Simulation summary

Calculations on CoMnP [#189] (initial symmetry P6̄2m) with DFT (PBEsol) yield a magnetic moment of 1.0 Bohr magnetons per atom. As measured, CoMnP (Pnma) has a saturation moment per atom of 1 μB (approximate).

Calculations on TiNiAl₂ [#139] (+3% [001] uniaxial strain) with DFT (r2SCAN) yield a magnetic moment of 0.5 Bohr magnetons per atom.